Computed values

According to DFT (PBEsol), ZrTa2Al4 [I4/mmm] has a D(E) averaged from about 0.4 eV below to about 0.4 eV above EF of 0.420 states/eV per atom.
At the DFT (PBEsol) level, SrMgSe2 [No. 166] (remark: without LO-TO splitting) shows an ω_max(Γ) of 253 cm-1.